DFT results

At the r2SCAN meta-GGA level, HoGa2 in P6/mmm shows a permittivity at 633 nm (ε1) of 5.5 and a permittivity at 633 nm (ε2) of 15.
At the r2SCAN meta-GGA level, InRh$_2$Si in P4/mmm, tetragonal shows a wavelength (dip in reflectance) of 720 nm and a reflectance (dip in reflectance) of 45 %.